First-principles data

We ran ωB97X-D3(BJ) on gaseous SiBr3OCH(CH3)2 and found that its total dipole moment is 2.29 D.